Calculated properties

r²SCAN+rVV10 run on trisilylamine adsorbed on Ge(100)-(2×1), with one OH and one H on each dimer, and every OH on the same side of the row, associative (non-dissociative) adsorption at 0.78 nm⁻² (remark: at best metastable, as a reacted form is lower in r2SCAN+rVV10) finished: O-H(surf)···N hydrogen bond length (shortest, H···N) = 2.09 Å, largest Si-N bond length change upon adsorption = 0.021 Å